Computed values

Within r2SCAN, a two-dimensional structure of PtS₂ (platinum(IV) sulfide) [P3̄m1] (1 layer) is found to have an electron effective mass of 0.40 m_e. Within LDA, a neutral Mg-on-Zn antisite (MgZn) (site 1 of 2) in ordered Mg₀.₂₅Zn₀.₇₅O [I4̄2m] (under +2.4% of biaxial strain in the (001) plane, 32-atom cell, from the pure elements) (remark: doubtful: it includes the strain energy of another functional's geometry) is found to have a formation enthalpy of -2.39 eV. SrHfSbBi(112̄0) [R3m] (4.3 Å film) was studied in PBEsol, where its ionization potential (IP) equals 4.21 eV. A neutral Be-site vacancy (VBe) in Be₂RbBO₃F₂ [R32] (36-atom cell) was studied in PW91, where its net spin magnetic moment per cell equals 2 Bohr magnetons and its maximum spin magnetic moment on a single atom equals 0.234 Bohr magnetons. A two-dimensional structure of CdI2-type hafnium diselenide (4 layers) was studied in MS2, where its ionization potential (IP) equals 5.69 eV. Within PBE, α-cristobalite silicon dioxide(001) (10.7 Å film) is found to have a mean nearest-neighbour distance of 1.600 Å, a vertical distance between the film's topmost and bottommost nuclei of 9.862 Å and a minimum atomic pair distance r_min of 1.523 Å. Within PBE, a neutral Nb vacancy in HfTi2NbN4 [P3m1] (32-atom cell, from the pure elements) is found to have a formation enthalpy of 3.18 eV. Ga₄InAlAs₆ [C222] was studied in PBE+D3, where its harmonic average of the effective mass of holes over crystal directions equals 0.060 m_e and its E_mix (ref. InGa₂As₃ and AlGa₂As₃, both I4̄m2) equals -0.343 meV/atom. Within WC, the (010) surface of In2GaAl2P5 [Cm] (7.9 Å film) is found to have an ionization potential (IP) of 5.45 eV. Within PBE, NiCoAs₂ [Pmma] is found to have a formation enthalpy of -0.27 eV per atom. FeB-type PtY(010) [Pnma] (6.7 Å film) was studied in PBEsol, where its work function Φ equals 3.82 eV. A sheet of MoSeTe [Pmn21] (2 layers) was studied in PBE+D3(BJ), where its cleavage energy Ecl equals 0.62 J/m2. Within PBEsol, CaKCO₃F [P6̄m2] is found to have a calculated lowest direct bandgap of 4.395 eV. YLaTe₆ [Amm2] was studied in PET-OMAD-S (machine-learned potential) (remark: doubtful: it includes the strain energy of another functional's geometry), where its formation enthalpy equals -0.94 eV per atom. Experiment gives YAlO3 (perovskite, Pnma) a formation enthalpy of -3.7589 eV/atom (298 K). YAlO3 [R-3c] was studied in PBE (remark: doubtful: it includes the strain energy of another functional's geometry), where its formation enthalpy equals -3.30 eV per atom. The (100) surface of Cu2Sb-type MnAlGe [P4/nmm] (5.8 Å film) was studied in PBEsol (remark: doubtful), where its spin polarization near the Fermi level equals -22.86 %.